First-principles data

Compound	System	Functional	Remark	Coverage-induced shift of the transition-state energy from its clean-surface value, both relative to the gas phase [eV]
reaction SiCl2SiCl3* → SiCl3* + SiCl2* on Si-terminated tetragonal MoSi2(112) precovered with 7.3 N per nm²	supercell area of 1.24 nm²	rev-vdW-DF2	this method missed its lab check on clean surfaces' barriers; the layer has a lower arrangement that the search missed; the surface itself rearranges; may include a further rebuilding of the surface; a lower path, on which other bonds change too, may exist; the clean surface's value is doubtful	1.13
reaction Ru(C6H6)(chd)* → Ru(C6H6)* + chd* on Ru(0001) precovered with 7.5 NH per nm²	1.59 nm² cell, chd: 1,3-cyclohexadiene	r2SCAN+rVV10//rev-vdW-DF2	the same calculation in rev-vdW-DF2 missed its lab check on clean surfaces' barriers; the clean surface's value is doubtful; DFT didn't follow the whole path; it binds differently on the clean surface	1.73
reaction AlH3(N(CH3)3)* → AlH3* + N(CH3)3* on Ir(111) precovered with 11.6 F per nm²	supercell area of 1.03 nm²	RPBE//rev-vdW-DF2	only an estimate, as no saddle converged; the clean surface's value is doubtful	-1.16
the reaction MoO2F* → MoO2* + F* on Mo(110) precovered with 10.7 O per nm²	1.12 nm² cell	r2SCAN+rVV10//rev-vdW-DF2	the same calculation in rev-vdW-DF2 missed its lab check on clean surfaces' barriers; the layer has a lower arrangement that the search missed; the barrier may be too high, as the path starts above the reactants' lowest state; the surface itself rearranges; the layer rearranges into a higher form than its reference, and a lower one may exist	2.93
the reaction Rh(acac)3* → Rh(acac)2* + acac* on Rh(111) precovered with 5.1 H per nm²	1.57 nm² cell, acac: acetylacetonate	rev-vdW-DF2	this method missed its lab check on clean surfaces' barriers; DFT didn't follow the whole path; the clean surface's value is doubtful	0.27
reaction Ni(CO)4* → Ni(CO)3* + CO* on Al/Ni-terminated NiAl(110) precovered with 4.3 C2H5 per nm²	supercell area of 0.94 nm²	RPBE//rev-vdW-DF2	the layer rearranges into a higher form than its reference, and a lower one may exist; it binds differently on the clean surface	2.08
the reaction SiH2Cl2* → SiHCl2* + H* on Ni/Si-terminated NiSi(111) precovered with 2.6 Si per nm²	1.16 nm² cell	RPBE//rev-vdW-DF2	it binds differently on the clean surface	0.22
reaction Cu(acac)2* → Cu(acac)* + acac* on Al-terminated θ-CuAl2(001) precovered with 5.5 C2H5 per nm²	1.83 nm² cell, acac: acetylacetonate	rev-vdW-DF2	this method missed its lab check on clean surfaces' barriers; the surface itself rearranges; the layer rearranges into a higher form than its reference, and a lower one may exist; getting through the layer probably has a higher barrier; it binds differently on the clean surface; the clean surface's value is doubtful	3.40
reaction cyclo[CCCHCHCH]* → CHCHCCCH* on Co/Si-terminated CoSi(100) precovered with 16.2 Si per nm²	supercell area of 1.17 nm²	optB88-vdW//rev-vdW-DF2	the same calculation in rev-vdW-DF2 missed its lab check on clean surfaces' barriers; the barrier may be far too high, as the path may not begin at the reactant's lowest pose; the surface itself rearranges; the layer rearranges into a lower form than its reference; the layer is metastable	0.06